We ran PBE+D3(BJ) on a sheet of Janus PtSSe (P3m1) (2 layers) (remark: doubtful) and found that its electron affinity is 5.34 eV.
We ran HSE06 on Se on the Te site (SeTe) (next to 3 Cd and 1 Zn) in CdZnTe2 (P3m1, #156) (1 out of 18) and found that its computed max. energy gap near EF is 1.772 eV and its computed energy separation between the highest filled and lowest empty states is 1.772 eV.